Calculated properties

first intermediate in the aqueous cleavage of the Ge-O bond of Ge(GeH3)2(OH)-OGeH3 (a cluster model of germanium's native oxide) by H2O2 (keeping its O-O bond), 3 further explicit waters, etchant at 1 mol/L, associative path; at this point: adduct by B3LYP-D4/C-PCM => r(Ge–O_leaving) 1.899 Å
INT2 of the aqueous acid hydrolysis of the Ge–O bond in the Ge(OGeH3)2(OH)–OGeH3 cluster (GeO2 model) with H3O⁺, 3 further explicit waters, etchant at 1 mol/L, associative path; at this point: adduct by B3LYP-D4/C-PCM => r(Ge–O_leaving) 1.756 Å